Task: estimate the DFT (PBEsol) result for the (10-10) surface of MnFeSi [P-62m] (10.9 Å film).
Answer: net moment 1.5 μB/atom

Task: estimate the DFT (PBEsol) result for Sb at the Ge position (site 1 of 2) in Al2Ge2O7 [P21/m] (1/8 substitution).
Answer: substitution energy 2.6 eV